Calculated properties

When the reaction O-H* + O-GaEt2* → (O)2GaEt* + C2H6 (later ligand exchange; following O-H* + GaEt3 → O-GaEt2* + C2H6; the grafted Ga is bonded to one O and one OH of the surface) on amorphous SiO2 with 4.1 OH per nm² (1.45 nm² cell) is calculated with transition-state theory on ωB97M-V//r2SCAN+rVV10 (remark: r2SCAN+rVV10 missed its lab check on barriers; one patch of a glass that a learned potential made), the log10 of the rate constant of crossing the barrier in s⁻¹ (100 °C) is -2.7, the log10 of the rate constant of crossing the barrier in s⁻¹ (200 °C) is 0.5, the log10 of the rate constant of crossing the barrier in s⁻¹ (300 °C) is 2.6 and the log10 of the rate constant of crossing the barrier in s⁻¹ (400 °C) is 4.1. When the etch step (*Si)SiHCl2 → *SiH + SiCl2(g) (SiCl2 leaving) on (111) surface of silicon with every outermost atom terminated by a single hydrogen atom (1.15 nm² surface cell) is calculated with transition-state theory on rev-vdW-DF2//r2SCAN+rVV10 (remark: r2SCAN+rVV10 missed its lab check on barriers), the log10 of the rate constant of crossing the barrier in s⁻¹ (25 °C) is -17.0, the log10 of the rate constant of crossing the barrier in s⁻¹ (250 °C) is -4.1 and the log10 of the rate constant of crossing the barrier in s⁻¹ (600 °C) is 2.7. We ran transition-state theory on rev-vdW-DF2//r2SCAN+rVV10 on the reaction Cl* + H* → HCl(g) (recombinative desorption) at two neighbouring top atoms (C-Cl and C-H) on 4H-SiC(000-1) that is otherwise covered with H (0.98 nm² surface cell) (remark: r2SCAN+rVV10 missed its lab check on barriers; its electronic state is in doubt; the products lie above the transition state; the saddle may be that of another motion) and found that its log10 of the rate constant of crossing the barrier in s⁻¹ (1100 °C) is 3.3, its log10 of the rate constant of crossing the barrier in s⁻¹ (1350 °C) is 5.2 and its log10 of the rate constant of crossing the barrier in s⁻¹ (1600 °C) is 6.7. We ran transition-state theory on rev-vdW-DF2//r2SCAN+rVV10 on the reaction CH3* + H* → CH4(g) (recombinative desorption) at two neighbouring rebonded atoms at a step's foot (Ge-CH3 and Ge-H) on otherwise Cl-covered Si(001)-(2×1) with SB steps (rebonded) (4.73 nm² surface cell) (remark: r2SCAN+rVV10 missed its lab check on barriers; a state with two lone dangling bonds may have a lower, spin-polarized form) and found that its log10 of the rate constant of crossing the barrier in s⁻¹ (400 °C) is -2.5, its log10 of the rate constant of crossing the barrier in s⁻¹ (600 °C) is 1.1, its log10 of the rate constant of crossing the barrier in s⁻¹ (800 °C) is 3.4 and its log10 of the rate constant of crossing the barrier in s⁻¹ (1000 °C) is 5.0.